Simulation summary

r2SCAN meta-GGA run on MoTi4 [I4/m] finished: Ti 3d PDOS at E_F (states/eV/Ti atom) = 1.31, Mo 4d PDOS at E_F (states/eV/Mo atom) = 0.50
r2SCAN+rVV10 run on AgBa2Se3 [Cmcm] finished: Ag 4d PDOS at E_F (states/eV/Ag atom) = 0.39, Ba 5d PDOS at E_F (states/eV/Ba atom) = 0.11, Se 4p PDOS at E_F (states/eV/Se atom) = 0.99
r2SCAN meta-GGA run on PdHf3 [Cmcm] finished: Hf 5d PDOS at E_F (states/eV/Hf atom) = 0.94, Pd 4d PDOS at E_F (states/eV/Pd atom) = 0.16
r2SCAN meta-GGA run on PtYSr2O6 [P21/c] finished: Sr 4d PDOS at E_F (states/eV/Sr atom) = 0.072, Y 4d PDOS at E_F (states/eV/Y atom) = 0.031, Pt 5d PDOS at E_F (states/eV/Pt atom) = 1.74, O 2p PDOS at E_F (states/eV/O atom) = 0.43
r2SCAN meta-GGA run on Al3MnSc4 [Pmmm] finished: Sc 3d PDOS at E_F (states/eV/Sc atom) = 0.65, Mn 3d PDOS at E_F (states/eV/Mn atom) = 1.01, Al 3p PDOS at E_F (states/eV/Al atom) = 0.19
r2SCAN meta-GGA run on Ti2HfSe [Cmcm] finished: Hf 5d PDOS at E_F (states/eV/Hf atom) = 0.41, Ti 3d PDOS at E_F (states/eV/Ti atom) = 0.85, Se 4p PDOS at E_F (states/eV/Se atom) = 0.023
r2SCAN meta-GGA run on PbCaLi [P-6m2] finished: Ca 3d PDOS at E_F (states/eV/Ca atom) = 0.28, Pb 6s PDOS at E_F (states/eV/Pb atom) = 0.007, Pb 6p PDOS at E_F (states/eV/Pb atom) = 0.65
r2SCAN meta-GGA run on YZr4Rh5 [P4/mmm] finished: Y 4d PDOS at E_F (states/eV/Y atom) = 0.59, Zr 4d PDOS at E_F (states/eV/Zr atom) = 0.70, Rh 4d PDOS at E_F (states/eV/Rh atom) = 0.55
r2SCAN meta-GGA run on Pt9Y2Ba [R-3m] finished: Ba 5d PDOS at E_F (states/eV/Ba atom) = 0.40, Y 4d PDOS at E_F (states/eV/Y atom) = 0.44, Pt 5d PDOS at E_F (states/eV/Pt atom) = 0.57
r2SCAN meta-GGA run on Sn4ZnRb3 [Pmmn] finished: Zn 3d PDOS at E_F (states/eV/Zn atom) = 0.006, Sn 5s PDOS at E_F (states/eV/Sn atom) = 0.019, Sn 5p PDOS at E_F (states/eV/Sn atom) = 0.54
r2SCAN meta-GGA run on NiMnY2Ge4 [Amm2] finished: Y 4d PDOS at E_F (states/eV/Y atom) = 0.54, Mn 3d PDOS at E_F (states/eV/Mn atom) = 0.97, Ni 3d PDOS at E_F (states/eV/Ni atom) = 0.48, Ge 4s PDOS at E_F (states/eV/Ge atom) = 0.060, Ge 4p PDOS at E_F (states/eV/Ge atom) = 0.24
r2SCAN meta-GGA run on Mn3CrGe [Cm] finished: Cr 3d PDOS at E_F (states/eV/Cr atom) = 0.71, Mn 3d PDOS at E_F (states/eV/Mn atom) = 0.59, Ge 4s PDOS at E_F (states/eV/Ge atom) = 0.031, Ge 4p PDOS at E_F (states/eV/Ge atom) = 0.30
r2SCAN meta-GGA run on Al8Ir2Mo [Immm] finished: Mo 4d PDOS at E_F (states/eV/Mo atom) = 0.25, Ir 5d PDOS at E_F (states/eV/Ir atom) = 0.11, Al 3p PDOS at E_F (states/eV/Al atom) = 0.080
r2SCAN meta-GGA run on AgCaGe2 [P21/m] finished: Ca 3d PDOS at E_F (states/eV/Ca atom) = 0.19, Ag 4d PDOS at E_F (states/eV/Ag atom) = 0.063, Ge 4s PDOS at E_F (states/eV/Ge atom) = 0.036, Ge 4p PDOS at E_F (states/eV/Ge atom) = 0.28
r2SCAN meta-GGA run on Pd5HfP [P4/mmm] finished: Hf 5d PDOS at E_F (states/eV/Hf atom) = 0.43, Pd 4d PDOS at E_F (states/eV/Pd atom) = 0.24, P 3p PDOS at E_F (states/eV/P atom) = 0.54
r2SCAN meta-GGA run on Pt2HoSi2 [P4/nmm] finished: Ho 5d PDOS at E_F (states/eV/Ho atom) = 0.62, Pt 5d PDOS at E_F (states/eV/Pt atom) = 0.33, Si 3p PDOS at E_F (states/eV/Si atom) = 0.31